Calculated properties

Q: What does DD-RSH-CAM give for a Sb-on-Si substitution in FeSi-type RuSi (remark: this charge state isn't settled)?
A: The Sb–Ru nearest-neighbour bond length for charge -1 is 2.50 Å and the Sb dopant offset from the lattice site at q = -1 is 0.02 Å.